First-principles data

According to HSE06 hybrid DFT, the lanthanum-zirconium pair (La_Hf–Zr_Hf) in m-hafnium dioxide has an E(1+/2+) - E_VBM of 0.21 eV, an E_CBM - E(1+/2+) of 5.48 eV, an E(0/1+) - E_VBM of 0.31 eV, an E_CBM - E(0/1+) of 5.38 eV, an E(1-/0) - E_VBM of 0.74 eV and an E_CBM - E(1-/0) of 4.95 eV.
According to r2SCAN with HSE06 band edges, a fluorine atom occupying an oxygen lattice site in Mo2O4(P2O7) (Pnma, #62) (4c (0.05, 0.25, 0.08)) has an E(0/1+) - E_VBM of 2.77 eV and an E_CBM - E(0/1+) of 1.44 eV.
According to HSE06 hybrid DFT, F on O's site in RbSmO2 (R-3m) (remark: further charges may be stable; 4f levels left out) has an E(0/1+) - E_VBM of 4.90 eV and an E_CBM - E(0/1+) of 0.03 eV.
According to r2SCAN meta-GGA, the scandium-yttrium pair (Sc_Hf–Y_Hf) in ordered Hf0.5Zr0.5O2 (Pc, #7) (chemically ordered alloy) has an E(2-/0) - E_VBM of 0.16 eV.
At the r2SCAN meta-GGA level, N on O's site next to a vacancy of O in MgO (Fm-3m) shows an E(1+/2+) - E_VBM of 0.81 eV, an E(0/1+) - E_VBM of 2.37 eV and an E(1-/0) - E_VBM of 3.66 eV.
At the DD-RSH-CAM level, a nitrogen monovacancy in 2H-aluminum nitride shows an E(1-/0) - E_VBM of 5.45 eV, an E_CBM - E(1-/0) of 1.02 eV, an E(2-/1-) - E_VBM of 6.09 eV and an E_CBM - E(2-/1-) of 0.38 eV.
According to HSE06 hybrid DFT, an aluminum monovacancy in Ca3AlP3 (Pnma, #62) has an E(2+/3+) - E_VBM of 0.45 eV, an E_CBM - E(2+/3+) of 1.11 eV, an E(1+/2+) - E_VBM of 0.56 eV, an E_CBM - E(1+/2+) of 1.00 eV, an E(2-/1+) - E_VBM of 0.68 eV and an E_CBM - E(2-/1+) of 0.88 eV.
At the r2SCAN with HSE06 band edges level, a nitrogen atom occupying an oxygen lattice site in InGeO3 (P-31m, #162) shows an E(1-/0) - E_VBM of 1.74 eV and an E_CBM - E(1-/0) of 1.00 eV.